Formula & Symmetry & Case & Method & Remark & Result \\
\hline
orthorhombic ordered CdS$_{0.5}$Se$_{0.5}$ & Pmm2 & Hg on the Cd site (HgCd) (site 5 of 6), 1 in 16 & hybrid DFT (HSE06) & - & substitution energy E$_{sub}$ 1.00 eV \\
cubic BaLa$_2$O$_4$ & Fd-3m & - & DFT (r2SCAN) & - & a-axis length 10.49 Å \\
(11-20)-oriented rhombohedral SrCa$_2$Mg$_2$Ga$_2$ surface & R-3m & 4.8 Å film & DFT (r2SCAN) & - & work function φ 2.95 eV \\
(100)-oriented tetragonal NbFeNi$_2$ surface & I4/mmm & 5.4 Å film & DFT (PBEsol) & - & near-Fermi-level density of states (DOS, window half-width ≈ 0.2 eV) 1.091 states/eV per atom; spin polarization near the Fermi level -24.62 %; maximum local spin moment 2.849 μB \\
tetragonal ordered W$_{2.5}$Mo$_{0.5}$Ni & P-4m2 & - & hybrid DFT (HSE06) & - & mean atomic volume 14.4 A^3/atom \\
(110)-oriented tetragonal BaAu$_2$ surface & I4$_1$/amd & 9.4 Å film & N12 & - & theoretical band gap 0.00 eV \\
TaMn4Rh & F-43m & - & DFT (r2SCAN) & doubtful: the average over energy may be far from the value at the Fermi level itself, and can even change the other way & near-Fermi-level density of states (DOS, window half-width ≈ 0.4 eV) 1.214 states/eV per atom \\
(10-10)-oriented trigonal Rh$_2$Au$_3$Zn$_4$ surface & P-3m1 & 3.7 Å film & r2SCAN+D3(BJ)+SOC & doubtful: it includes the strain energy of another functional's geometry & surface formation energy 1.79 J/m^2 \\
FeSi-type PtAl & - & Ru on the Al site (RuAl), 1 in 16 & hybrid DFT (HSE06) & - & near-Fermi-level density of states (DOS, window half-width ≈ 0.4 eV) 0.266 states/eV per atom \\
(100)-oriented monoclinic AlB$_2$P$_2$As surface & C2 & 15.4 Å film & DFT (r2SCAN) & - & ionization energy 5.05 eV \\
tetragonal Li$_6$CoO$_4$ & P4$_2$/nmc & S on the O site (SO), 1 in 16 & hybrid DFT (HSE06) & - & theoretical largest energy gap near the Fermi level 3.856 eV; theoretical ε(lowest unoccupied) − ε(highest occupied) 3.856 eV; total spin magnetic moment of the cell 12 μB; maximum local spin moment 2.576 μB \\
As2Se3 & P-3m1 & sheet, 3 layers & HSE06+D3 & - & mean nearest-neighbour (NN) spacing 2.632 Å; thickness d from the bottommost to the topmost atom 25.49 Å; average interlayer distance d 9.558 Å \\
(11-20)-oriented hexagonal Sr$_2$PdGa$_3$ surface & P-6m2 & 6.5 Å film & hybrid DFT (HSE06) & doubtful & work function φ 3.47 eV \\
trigonal Sc$_2$Rh$_3$Ga & P-3m1 & neutral missing Rh atom (VRh) (next to 3 Ga and 5 Sc), 36-atom cell, from the pure elements & MS0 & doubtful: it includes the strain energy of another functional's geometry & ΔE$_f$ 1.95 eV \\
A15 Ti$_3$Au & - & Pb on the Ti site (PbTi), 1 in 24 & DFT (r2SCAN) & - & near-Fermi-level density of states (DOS, window half-width ≈ 0.4 eV) 1.008 states/eV per atom \\
(101)-oriented tetragonal Ir$_2$Rh surface & I4/mmm & 10.5 Å film & MS0 & - & near-Fermi-level density of states (DOS, window half-width ≈ 0.2 eV) 1.155 states/eV per atom \\
rhombohedral Rh$_3$Ga$_4$ & R-3m & - & DFT (r2SCAN) & - & near-Fermi-level density of states (DOS, window half-width ≈ 0.4 eV) 0.413 states/eV per atom \\
Ag2HgSnSe2Te2 & Fmm2 & - & vdW-DF-cx & - & theoretical band gap 0.00 eV \\
(110)-oriented MnP-type IrSi surface & Pnma & 8.4 Å film & DFT (PBEsol) & - & surface formation energy 2.34 J/m^2 \\
monoclinic Ga$_8$Al$_3$ & C2/m & - & PET-OMAD-S (machine-learned potential) & doubtful: it relaxed to a cell whose proportions differ from the given one's by over 8% & E$_f$ 0.03 eV per atom \\
LaLu3Cr4C2Si4 & Amm2 & - & DFT (PBEsol) & - & E$_f$ -0.52 eV per atom \\
(001)-oriented orthorhombic Fe$_4$Co surface & Fmmm & 9.9 Å film & hybrid DFT (HSE06) & - & work function φ 4.94 eV \\
orthorhombic V$_5$Al & Cmmm & - & WC & - & mean atomic volume 13.4 A^3/atom \\
LaO & - & (110)-oriented film, about 10 Å thick, with Er for the outermost La & DFT (PBEsol) & - & work function φ 2.33 eV \\